Calculated properties

At the BEEF-vdW on rev-vdW-DF2 geometries level, an ordered monolayer of the alkyne C8H6 (R-C≡CH → RCC* + ½ H2, R = phenyl) on Co(0001) (clean surface) (remark: this kind of calculation missed its lab check) shows a packing density with the lowest energy per molecule (out of 3.17, 3.81 and 4.76) of 3.81 molecules/nm².
At the LAK on r²SCAN geometries level, a Ga atom (bonded to 5 O; 3.45 Å from the defect) at an O vacancy (charge +2; the missing O was bonded to 3 Ga; nearest metals Ga at 2.1 Å, Ga at 2.5 Å, Ga at 2.8 Å, Ga at 3.1 Å and Ga at 3.2 Å) in a-InGaO (In:Ga = 1:5) (remark: such values missed their lab check; a learned potential made the glass) shows a quadrupole coupling C_Q of ⁷¹Ga of 24.9 MHz.
According to a mean-field microkinetic model on RPBE//rev-vdW-DF2 (worse than guessing on published processes), the Ru(dmbd)(CO)$_{3}$/H$_{2}$ thermal ALD process for Ru on Ru(10$\bar{1}$5) (doses: 10 Pa for 2 s then 100 Pa for 10 s, with 5 s purges, dmbd: 2,3-dimethylbutadiene) (remark: this model missed its lab check; every site acts as a step edge in the model; the precursor already loosens a ligand as it lands; the model has no sink for the precursor's carbon, so any that stays limits growth; no growth of Ru; that may be false, as this functional puts deposition too far uphill) has a net Ru growth per cycle (100 °C) of 0.00 atoms/nm².
According to RPBE//rev-vdW-DF2, SiClCH3(ads) → CH3(ads) + SiCl(ads) on Mo5Si3(110) with Si termination (remark: not checked against measurements) has a reaction energy (each species adsorbed separately) of 0.41 eV.
At the ωB97M-V with measured sublimation enthalpies level, the reaction Cu(dmap)2(g) → Cu(s) + Hdmap(g) + CH3N(CH3)CH2C(CH3)O(g) (Hdmap: 1-dimethylamino-2-propanol, dmap: 1-dimethylamino-2-propoxide) (remark: this method missed its lab check) shows a reaction enthalpy at 298 K of -0.47 eV.
According to r²SCAN+rVV10, (Si,Ce)-codoped Hf$_{0.5}$Zr$_{0.5}$O$_{2}$ in the non-polar Pbcn phase, with Si on 3.12% and Ce on 3.12% of cation sites (zero external stress, random alloy modelled by one Hf$_{15}$Zr$_{15}$SiCeO$_{64}$ SQS) has a volume per cation site of 36.17 Å³.
At the DD-RSH-CAM level, Ta on Mg's site in MgZn3Se4 (P-43m) (an ordered alloy) shows a zero phonon line (electron capture at charge +2) of 2.07 eV, a relaxation energy (electron capture at charge +2) of 0.32 eV, a mean phonon energy (electron capture at charge +2) of 24 meV, a lower bound on the Huang Rhys factor (electron capture at charge +2) of 13.0, a classical barrier to nonradiative capture (electron capture at charge +2) of 2.44 eV and an emission peak if radiative (electron capture at charge +2) of 1.76 eV.
At the r²SCAN+rVV10 on r²SCAN geometries level, interstitial Mo in amorphous WO$_{3}$ (E$_{F}$ at midgap) (remark: not checked against measurements; a learned potential made the glass) shows a most stable charge state of 6 e.
According to PBEsol on r²SCAN geometries, potassium diffusion by exchange with a vacancy in rhodium monosilicide (#62) (Si-site species + V_Si pair, cell setting with b < a < c) (remark: not checked against measurements; activation energies built on it missed their lab check) has a migration barrier (along [010]) of 2.23 eV, a upper bound on the migration barrier (in all three dimensions) of 3.07 eV and a top of the highest hop in which the guest moves (above the lowest guest-vacancy pair) of 2.29 eV.
At the DFT-r2SCAN level, the aluminum-sulfur pair (Al$_\text{Si}$–S$_\text{O}$) in low quartz (silicon(IV) oxide) (C1-symmetric defect with net charge +2) shows a mean distance from Al to 2 O neighbours (for the defect's Al) of 1.686 Å and a net spin moment of 1 μB.
According to r²SCAN ΔSCF on r²SCAN+rVV10 geometries, an N atom (in C12H33N4Zr; bonded to 2 C and Zr; one of 2 alike) of reacted Zr(NEtMe)4 (turned into C12H33N4Zr (with H from the slab, on Ga and O)) on amorphous InGaZnO4 with 6.9 OH per nm² (coverage 0.43 per nm²) (remark: its lab check passed, but had no case like this; one small patch, and a learned potential made the glass; the surface is metastable, as it has a lower form; other products may be lower) has a core-level N 1s binding energy (from the vacuum level of the adsorbate-free surface, calibrated to one measured line) of 401.84 eV.
According to LAK on r²SCAN geometries, molybdenum-doped rutile GeO$_{2}$ (P42/mnm), 4.17% Ge-site substitution, 1.5×10²¹ cm⁻³ (neutral dopants arranged periodically, fixed undoped r2SCAN cell, without spin-orbit interaction) (remark: not checked against measurements; other states lie between the host-like edges) has a computed change in the band gap on doping (between the host-like band edges) of 0.216 eV.
According to ωB97X-D3(BJ), the gas-phase abstraction Ru(MeCp)2 + H → Ru(cyclo[C(CH2)CHCHCHCH])(MeCp) + H2 has an activation entropy at 298 K and 1 bar (from separated reactants, doublet path) of -79.5 J/(mol K) and a zero-point contribution to the activation enthalpy (from separated reactants, doublet path) of -6.4 kJ/mol.
According to r²SCAN+rVV10, the band of the bend of SiH bonded to three Si (the lower in wavenumber of 2 such; 7 modes per cell) at the reacting site after the step Si-H* + Ir(acac)3 → Si-Ir(acac)2* + Hacac on H-passivated Si(100)-2×1 surface made up of H–Si–Si–H dimers (1.2 nm² per periodic cell) (remark: the product may have lower forms) has a harmonic wavenumber (intensity-weighted mean) of 603 cm-1 and a harmonic wavenumber with D in place of H of 457 cm-1.
At the binary-encounter-Bethe (BEB) theory on G0W0 levels//ωB97X-D3(BJ) level, gaseous CH3CF=CH2 (name: 2-fluoropropene) (remark: not checked against measurements) shows a total electron-impact ionization cross section at 100 eV of 8.47 Å², a total electron-impact ionization cross section at 200 eV of 7.03 Å², a total electron-impact ionization cross section at 500 eV of 4.27 Å² and a total electron-impact ionization cross section at 1000 eV of 2.63 Å².
According to DFT-r2SCAN, an O atom (bonded to 1 In and 2 Ga; 3.71 Å from the defect) at interstitial H (charge -1; as H on metal; nearest metals Zn at 1.7 Å, In at 1.8 Å, In at 2.6 Å, In at 3.3 Å and Ga at 3.7 Å) in amorphous In-Ga-Zn oxide (In:Ga:Zn = 3:2:1) (remark: not checked against measurements; a learned potential made the glass; usually not the lowest form at this charge; without the cell's charged background, about 0.2 eV higher per unit of positive charge; with the core hole its sign may differ) has an initial-state O 1s binding-energy shift (relative to its element's mean in the defect-free film) of -0.58 eV and an initial-state O 1s binding-energy shift (relative to the same atom without the defect) of -0.76 eV.
According to DFT-r2SCAN, a free-standing 1.14 nm thick (100) film of Rh (Fm-3m) (6 atomic layers, with 6.9 Cl atoms/nm² adsorbed in an ordered layer on the top face) (remark: magnetic here, unlike the bulk, perhaps spuriously) has a height of Cl above the film's highest atom of 1.68 Å and a shortest distance from adsorbed Cl to Rh of 2.54 Å.
According to DFT-r2SCAN, O-doped GaP (F-43m, 7.7×10²⁰ cm⁻³, 3.12% of P sites substituted) (neutral dopants arranged periodically, fixed undoped r2SCAN cell, without spin-orbit interaction) (remark: not checked against measurements) has a band velocity relative to the undoped band's (corrected for the array's band folding, conduction band, at the level that one electron per dopant would reach) of 0.86, a spectral weight kept by the unfolded band (conduction band, at the level that one electron per dopant would reach) of 84 %, a share of the band on O (conduction band, at the level that one electron per dopant would reach) of 2.1 % and a share of the band on the replaced atom before doping (conduction band, at the level that one electron per dopant would reach) of 1.2 %.
According to ωB97M-V/SMD//B3LYP-D4 with no outer waters, the aqueous conversion of [La(C2HO4)(H2O)7]²⁺ (capped square antiprismatic, singlet, ligand bound by 2 carboxyl O, protonated at carboxyl O) to [La(C2HO4)(H2O)6]²⁺ (dodecahedral, singlet, ligand bound by 2 carboxyl O, protonated at carboxyl O) (balanced by liquid water; ligand, in any protonation state: oxalate) (remark: not checked against measurements) has a standard Gibbs energy change at 25 °C of -0.8 kJ/mol.
According to ωB97M-V//ωB97X-D3(BJ), the gas-phase ion-pair formation e⁻ + TeMe(NHtBu) → Te(NHtBu)⁺ + CH3⁻ + e⁻ (remark: not checked against measurements; a ground state's spin is unsure; spin-contaminated) has a thermochemical threshold energy at 0 K of 9.61 eV.
According to transition-state theory on ωB97M-V//r²SCAN+rVV10, the reaction SiH2(g) + CH3* → CH2(SiH3)* (insertion in a surface bond) at a surface Si atom on otherwise H-passivated 3C-SiC(001)-2×1 (neighbouring Si atom carrying H, lateral cell area 1.52 nm²) (remark: not checked against measurements; a structure isn't fully relaxed) has a log10 of the rate of crossing the barrier in s⁻¹ (from the gas at 1 Torr, per free site, 1100 °C) of 0.3, a log10 of the rate of crossing the barrier in s⁻¹ (from the gas at 1 Torr, per free site, 1350 °C) of 0.7 and a log10 of the rate of crossing the barrier in s⁻¹ (from the gas at 1 Torr, per free site, 1600 °C) of 1.1.
At the r²SCAN+rVV10 + harmonic transition-state theory on rescaled rev-vdW-DF2 geometries and vibrations level, inward diffusion of H at the Pt(111) surface (the most weakly bound atom of an adsorbed layer of 10.6 H atoms/nm² (5 per cell), with the others left on the surface, from its most stable site up to 2.15 Å deep to that 2.15 to 4.3 Å deep, no tunneling) (remark: not checked against measurements) shows a log10 of the rate constant in s⁻¹ (200 °C) of 10.1, a log10 of the rate constant in s⁻¹ (300 °C) of 10.6 and a log10 of the rate constant in s⁻¹ (400 °C) of 10.9.
At the PBEsol on HSE06 geometries level, Al on Hf's site next to interstitial Cu in monoclinic HfO2 (P21/c) (charge -1, spin 1/2, about C1 symmetry, nucleus: Hf with 7 O at 2.07 to 2.26 Å and 1 Cu at 2.71 Å, 2.71 Å from the atom with the most spin) (remark: hardly checked against measurements for such a metal; this charge is never the stable one; the orbital term is left out, and may be large; the isotropic part lacks core polarization) shows an isotropic ¹⁷⁷Hf hyperfine coupling a of 4.48 MHz and an axial ¹⁷⁷Hf hyperfine coupling b (A∥ = a + 2b) of 3.98 MHz.
At the harmonic transition-state theory on r²SCAN+rVV10//rev-vdW-DF2 level, the O-transfer step from adsorbed CHCHCCHCO to the Ir(100) surface, CHCHCCHCO* → CHCHCCHC* + O* (remark: the same calculation in rev-vdW-DF2 missed its lab check on barriers) shows a log10 of the forward rate constant in s⁻¹ (200 °C) of 1.0, a log10 of the forward rate constant in s⁻¹ (300 °C) of 2.9, a log10 of the forward rate constant in s⁻¹ (400 °C) of 4.3 and a log10 of the backward rate constant in s⁻¹ (300 °C, per site at unit coverages) of 4.2.
According to DFT-r2SCAN, interstitial O at the interfaces of SiO$_{2}$ on both polar surfaces of Al$_{0.25}$Ga$_{0.75}$N (5.7 Å into the amorphous SiO2 from interface 2, the N face, (000-1), of Al0.25Ga0.75N against SiO2, bonded to 1 O + 1 Si at charge +1, bonded to 1 Ga + 1 Si at charge -2) (remark: one site in one model; one charge is only metastable; the same calculation in HSE06 missed its lab check) has a transition level above valence band of Al0.25Ga0.75N (+1/0) of -0.11 eV.
According to HSE06 on r²SCAN geometries, a Zn atom (neighbours O at 1.87, 1.87 and 1.98 Å; nearest metal In at 3.12 Å; 2.34 Å from the defect) at an O vacancy (charge +2; the missing O was bonded to 1 In and 3 Zn; nearest metals Zn at 2.2 Å, In at 2.2 Å, Zn at 2.3 Å, Zn at 2.3 Å and In at 2.8 Å) in amorphous 5:1:3 indium-gallium-zinc oxide (remark: such values missed their lab check; a learned potential made the glass) has a quadrupole coupling C_Q of ⁶⁷Zn of 49.8 MHz and a field-gradient asymmetry η of 0.61.
According to DFT-r2SCAN, (111) cleavage of lead monoselenide (#225) (cleaved between atomic layers 1.78 Å apart, one surface Se-terminated and the other Pb-terminated) (remark: on a k-mesh that may miss the band edges) has a computed band gap (at a rigid opening of 1.05 Å) of 0.37 eV, a computed band gap (at a rigid opening of 1.4 Å) of 0.00 eV, a computed band gap (at a rigid opening of 1.9 Å) of 0.00 eV, a computed band gap (at a rigid opening of 2.6 Å) of 0.00 eV and a computed band gap (at a rigid opening of 3.6 Å) of 0.00 eV.
According to LAK on r²SCAN geometries, an In atom (bonded to 5 O; 3.65 Å from the defect) at an O vacancy holding one H (charge -1; as H on metal; the missing O was bonded to 3 In; nearest metals In at 1.8 Å, In at 2.2 Å, In at 2.2 Å, In at 2.9 Å and In at 3.6 Å) in amorphous 10:1:1 indium-gallium-zinc oxide (remark: such values missed their lab check, which had only other elements; a learned potential made the glass; it may ionize in a larger cell; metals trap two of the electrons, and in HSE06 such forms are almost never as stable as charge +1) has a quadrupole coupling C_Q of ¹¹⁵In of -221 MHz.
According to r²SCAN + harmonic transition-state theory, boron hopping between interstitial positions in zirconium (#194) (highest-D direction, (001) in-plane) (remark: this method missed its lab check on diffusivities) has a log10 of the diffusivity in m²/s (100 °C) of -26.4, a log10 of the diffusivity in m²/s (400 °C) of -17.1, a log10 of the diffusivity in m²/s (800 °C) of -12.8, an activation energy of diffusion (Arrhenius slope at 400 °C) of 1.54 eV and a log10 of the diffusion prefactor D0 in m²/s (400 °C) of -5.6.
According to binary-encounter-Bethe (BEB) theory on G0W0 levels//ωB97X-D3(BJ), gaseous RhH(PF3)4 (name: hydridotetrakis(trifluorophosphine)rhodium) (remark: not checked against measurements) has a peak total electron-impact ionization cross section of 29.2 Å² and an electron energy at the peak of the ionization cross section of 105 eV.
At the ωB97M-V/SMD//B3LYP-D4 level, the 1st TS for Si-O cleavage with OH⁻(aq) as the etching species and the Si(OH)F$_{2}$-OSiH$_{3}$ cluster standing in for SiO$_{2}$ (2 further explicit waters, etchant at 1 mol/L, associative path; at this point: Si-O forms and 2 H transfers) shows a Si-O Wiberg bond order (bond to the leaving group) of 0.71, an intrinsic atomic orbital charge on the central Si of 1.99 e, an intrinsic atomic orbital charge on the leaving O of -1.03 e and a Si-O Wiberg bond order (forming bond) of 0.25.
At the DFT-r2SCAN level, C on Al's site next to a vacancy of O in α-Al2O3 (R-3c) (net spin 0 μB at charge +3 and 1 μB at charge +2, in a metastable form at charge +2) (remark: it has rearranged away from the named sites; one charge is never the lowest (negative U); an unsure charge correction; such values missed their lab check) shows an emission width at 0 K (electron capture at charge +3) of 0.71 eV and an emission width at 0 K (hole capture at charge +2) of 0.80 eV.